* a-InGaZnO$_4$ cooled at a rate of 3 × 10¹² K/s, In atom (bonded to 5 O; 2.62 Å from the defect) at interstitial H (charge -1; as a hydroxyl; nearest metals Ga at 2.5 Å, Zn at 2.5 Å, In at 2.6 Å, In at 2.6 Å and Zn at 3.3 Å): LAK on r²SCAN geometries (remark: such values missed their lab check, which had only other elements; a learned potential made the glass; it may ionize in a larger cell; metals trap two of the electrons, and in HSE06 such forms are almost never as stable as charge +1) quadrupole coupling C_Q of ¹¹⁵In -243 MHz